Calculated properties

| Crystal | Symmetry | Functional | Average volume per atom [Å³/atom] |
|---|---|---|---|
| Pt5PdTe9S3 | Cm | rev-vdW-DF2 | 24.3 |